{"compound": "Ti8CN4", "space_group": "P-4m2", "method": "HISS", "DOS near EF (about ±0.4 eV) [states/eV per atom]": 0.366}
{"compound": "La2Pd3AuAs4", "space_group": "C222, no. 21", "method": "HSE06 hybrid DFT", "DOS near EF (about ±0.4 eV) [states/eV per atom]": 0.286}
{"compound": "Au2Ag3Zn6", "system": "thin (001)-oriented layer, about 10 Å thick (on the ordered crystal's own axes), with Pt for the outermost Au", "method": "DFT (PBEsol)", "E_vac − EF [eV]": 4.8}
{"compound": "Zr3Ti3NbN7", "space_group": "Cm", "system": "C substituting for N (site 1 of 7), 1 in 21", "method": "DFT (PBEsol)", "DOS near EF (about ±0.4 eV) [states/eV per atom]": 0.380}
{"compound": "Mg3Rh2NiIn3", "space_group": "P-62m, no. 189", "system": "neutral antisite Ni on the Rh sublattice, 27-atom cell, from the pure elements", "method": "MACE-MPA-0 (machine-learned potential)", "energy of formation [eV]": 0.7}
{"compound": "PtS2Cl2", "space_group": "C2/m", "system": "sheet, 1 layer", "method": "HISS", "calculated energy gap [eV]": 1.8}
{"compound": "Y4ZnN3", "space_group": "P63/mmc, no. 194", "method": "HSE06 hybrid DFT", "DOS near EF (about ±0.4 eV) [states/eV per atom]": 0.318}
{"compound": "Fe3Co2Pt7Ni2", "space_group": "P4/mmm, no. 123", "method": "EAM (force field)", "Hill-averaged shear modulus GH [GPa]": 59.17, "isotropic Young's modulus in the Voigt–Reuss–Hill (VRH) scheme [GPa]": 162.8, "c11 [GPa]": 321.4, "c12 [GPa]": 153.0, "c13 [GPa]": 198.9, "c33 [GPa]": 235.7}
{"compound": "CsKPdH2", "space_group": "I4mm, no. 107", "system": "neutral antisite K on the Cs sublattice, 25-atom cell, from the pure elements", "method": "DFT-LDA", "remark": "doubtful: it includes the strain energy of another functional's geometry", "energy of formation [eV]": 0.2}
{"compound": "Y2Sc2O", "space_group": "P4/mmm, no. 123", "method": "DFT-LDA", "DOS near EF (about ±0.4 eV) [states/eV per atom]": 1.155}
{"compound": "Ti2VO4", "space_group": "Fdd2, no. 43", "system": "(100)-oriented surface, 4.7 Å film", "method": "r2SCAN meta-GGA", "net magnetization [Bohr magnetons per atom]": 0.1}
{"compound": "MnP-type PtSi", "system": "Mg incorporated on the Si sublattice, 1 in 16", "method": "DFT-LDA", "DOS near EF (about ±0.4 eV) [states/eV per atom]": 0.231}